Task: estimate the r2SCAN+rVV10 result for a shorted capacitor of polar (Pca21) Hf0.5Zr0.5O2 (001) between O-ended IrO2(100) electrodes (8 cation planes thick, ordered alloy, rutile IrO2 strained to fit the film, abrupt single-domain model, polarization counted from cubic fluorite, with 1 O added for each outermost cation at its top interface, polarized toward the top interface) (remark: not checked against measurements).
Answer: out-of-plane strain in the film's middle (relative to the bulk at the same in-plane lattice) -0.7 % and mean out-of-plane polar cation-anion offset in the bulk 0.29 Å